Simulation summary

r2SCAN+rVV10 run on SiH3Cl adsorbed on bare anatase TiO2(101), coverage 0.86 per nm², intact (remark: at best metastable, as a reacted form is lower in r2SCAN+rVV10) finished: Bader charge on the adsorbate (net, positive for electron loss) = 0.04 e, vacuum level shift upon adsorption = -0.43 eV
r2SCAN molecular dynamics run on clean (100)-oriented tungsten surface, one impact of a neutral 15 eV He atom, θ = 0° from the surface normal, impact parameter b = 0.53 Å (W, top layer) and 1.73 Å (W, depth 1.5 Å), T_slab = 0 K, depth = 0 at the topmost host atom, negative above (remark: one trajectory, not a mean) finished: E_kin,proj(t = 14.3 fs) = 12.61 eV, E_kin,proj(t = 16.9 fs) = 13.26 eV, E_kin,proj(t = 22 fs) = 13.92 eV, E_kin,proj(t = 24.5 fs) = 14.09 eV, E_kin,proj(t = 27 fs) = 14.17 eV, E_kin,proj(t = 32 fs) = 14.22 eV
rev-vdW-DF2 run on Ta(CH3)Br4 on the Al-terminated (110) surface of Al3Ta finished: minimum Ta(ads)-Ta(surf) bond distance = 3.05 Å, d_min(Ta–Al), adsorbate Ta to surface Al = 3.14 Å, d_min(Br–Al), adsorbate Br to surface Al = 2.48 Å, longest Ta–Br bond in the adsorbed species = 2.68 Å, Ta–C bond distance in the adsorbate = 2.29 Å, C–H bond distance in the adsorbate = 1.10 Å
r2SCAN+rVV10 run on free-standing (001) slab of polar orthorhombic (Pca21) HfO2 with 4 cation layers, polar c axis, OH⁻ groups added to the positive face and H⁺ ions to the negative face, 1 of each per 26 Å² surface cell (remark: not checked against measurements) finished: percentage change from bulk in the separation of cation layers 1 and 2 (labelled from the positively polarised face) = -4.2 %, percentage change from bulk in the separation of cation layers 2 and 3 (labelled from the positively polarised face) = 0.0 %, percentage change from bulk in the separation of cation layers 3 and 4 (labelled from the positively polarised face) = -1.7 %
LAK on r2SCAN geometries run on amorphous In-Zn oxide (In:Zn = 1:1), O atom (bonded to 3 In; to 3 In and 1 Zn without the defect; 2.42 Å from the defect) at an O vacancy (charge +2; the missing O was bonded to 4 In; nearest metals In at 2.1 Å, In at 2.3 Å, In at 2.3 Å, In at 2.6 Å and Zn at 3.0 Å) (remark: such values missed their lab check; a learned potential made the glass) finished: nuclear quadrupole coupling constant C_Q of ¹⁷O = 3.92 MHz
r2SCAN+rVV10 run on β-Si3N4(0001) covered with NH2 (6.0 nm⁻²) and NH (6.0 nm⁻²), band of the symmetric N-H stretch of weakly hydrogen-bonded NH2 bonded to Si (3 modes per cell) at the reacting site before the step N-H* + Hf(OMe)4 → N-Hf(OMe)3* + MeOH, cell area 1.5 nm² finished: bond length averaged over the stretching bonds = 1.011 Å, Cartesian spring constant between the bonded atoms along the internuclear axis = 41.8 eV/Å², H···N H-bond distance = 2.24 Å
ωB97M-V//ωB97X-D3(BJ) run on gas-phase ion-pair formation e⁻ + HiPr-fmd → iPr-fmd⁺ (rearranged) + H⁻ + e⁻, parent molecule: N,N'-diisopropylformamidine (remark: not checked against measurements) finished: reaction threshold energy from thermochemistry at 0 K = 8.93 eV
r2SCAN-D4//PBE0-D3(BJ) run on gas-phase reaction ZrBr4 → ZrBr3 + Br (remark: not checked against measurements) finished: enthalpy of bond dissociation at 298 K = 413.0 kJ/mol